Simulation summary

Compound & Space group & Theory & Bulk elastic modulus [GPa] \\
\hline
Ni2GeSi & Pmc21 & SevenNet-0 (machine-learned potential) & 148 \\